First-principles data

Mo at the Σ9 (221)[1-10] symmetric tilt grain boundary in fcc Ir, most stable site, one solute atom per 0.89 nm² by r2SCAN → shortest Mo-Ir distance from the solute 2.63 Å, Bader charge of the Mo solute 1.25 e, Voronoi volume of the Mo solute 14.0 Å³